First-principles data

## monoclinic magnesium mercury chloride (MgHg2Cl6) (C2/m)
PBEsol+D3(BJ) results
remark: doubtful
hole mass (harmonic mean over directions): 2.153 m_e

## tetragonal magnesium zinc telluride (Mg2Zn3Te5) (I-4m2)
r²SCAN results
static dielectric constant: 9